| compound | symmetry | case | functional | remark | result | measured |
|---|---|---|---|---|---|---|
| Zn15Rh | P312 | neutral H_{i} center, supercell of 48 atoms | r²SCAN | - | largest shift of a host atom 0.127 Å | - |
| zircon-type scandium orthophosphate | I41/amd | - | MACE-MPA-0 (machine-learned potential) | - | formation energy -3.07 eV/atom | - |
| Co2Y2Mg3 | P2/m | - | r²SCAN | - | density of states within about 0.4 eV of the Fermi level 0.766 states/eV per atom | - |
| AgTe3I | Pmna | - | r²SCAN | - | calculated widest gap near the Fermi level 1.286 eV; calculated gap between filled and empty levels 1.286 eV | - |
| Hf2PdSi2 | Immm | (100) surface, 3.8 Å film | GGA-PBEsol | - | density of states within about 0.2 eV of the Fermi level 0.972 states/eV per atom | - |
| 6R-tantalum(IV) sulfide | - | Nb_{Ta} center (site 2 of 2), 12.5% Nb substitution | PBEsol+DMFT | - | largest lasting moment of a d shell in the paramagnet 0.212 μB; largest instantaneous moment of a d shell 1.701 μB | - |
| Ti2HfSb | - | slab cut parallel to the (001) plane, thickness t ≈ 8 Å (ordered-cell indices), Nb substitution at the outermost Ti sites | HSE | - | density of states within about 0.2 eV of the Fermi level 0.700 states/eV per atom | - |
| AgScSe2(100) surface | P212121 | t_film = 7.9 Å | r²SCAN | - | ionization potential 5.84 eV | - |
| antifluorite Mg2Ge | Fm-3m | - | rMGGAC | - | calculated band gap 0.78 eV | band gap = 0.57 eV (0 K, indirect) |
| AuPd2Pt(11-20) surface | C2/m | t_film = 5.6 Å | vdW-DF2 | - | work function 5.31 eV | - |
| hcp cobalt metal | - | Sc_{Co} center, 1 out of 36 | SevenNet-l3i5 (machine-learned potential) | - | substitution energy -0.58 eV | - |
| Bi2CuPd9 | P4/mmm | Pb_{Bi} center, 1 out of 4 | r2SCAN+SOC | - | density of states within about 0.4 eV of the Fermi level 0.692 states/eV per atom | - |
| Y2Se2Te | Immm | - | PET-OMat-S (machine-learned potential) | - | lowest optical phonon at the zone centre (negative if imaginary) 37.73 cm⁻¹ | - |
| NiPd3Ge4 | Pm | neutral Pd_{Ni} center, supercell of 32 atoms | r²SCAN | - | mean outward shift of the defect site's first shell of neighbours 0.082 Å; largest shift of a host atom 0.097 Å | - |
| CrCs2F6(110) surface | Fm-3m | t_film = 9.4 Å | GGA-PBEsol | - | largest spin moment on one atom 1.818 μB | - |
| Zn2Hg3S5 | Cm | - | r²SCAN | - | formation energy -0.49 eV/atom | - |
| PtAgCu5Al | R3m | Mg substituting for Ag, 1 in 4 | GGA-PBEsol | - | density of states within about 0.4 eV of the Fermi level 0.344 states/eV per atom | - |
| CdSr2AsSb | Cmc21 | Si_{Sb} center, 1 out of 6 | r²SCAN | - | lattice constant a 4.519 Å; lattice constant b 17.19 Å; lattice constant c 8.050 Å; mean distance from the doped site to its 8 nearest neighbours 3.187 Å; change in volume per atom -0.889 % | - |
| Sc5CCl8 | C2/m | S_{Cl} center (site 2 of 4), 1 out of 16 | HSE | - | density of states within about 0.4 eV of the Fermi level 0.233 states/eV per atom | - |
| Cu7Cr | Fm-3m | substitutional vanadium impurity at the chromium site, 1 out of 4 | GGA-PBEsol | - | substitution energy 0.01 eV | - |
| Cu2GeSSe2(100) surface | Cmc21 | t_film = 5.8 Å | r²SCAN | - | electron affinity 4.33 eV | - |
| KLaS2 | R-3m | (11-20) surface, 4.2 Å film | GGA-PBEsol | - | ionization potential 4.74 eV | - |
| rock-salt tin(II) selenide | - | neutral Li_{i} center, supercell of 32 atoms | LAK | doubtful: the cells may differ in a second way, such as a distortion that only some of them made, so their differences needn't come from the stated change | calculated widest gap near the Fermi level 1.052 eV | undoped SnSe (orthorhombic, Pnma): band gap = 0.9 eV |
| eta-Ti3N2(11-20) surface | R-3m | t_film = 4.5 Å | r²SCAN | - | surface energy 2.80 J/m2 | - |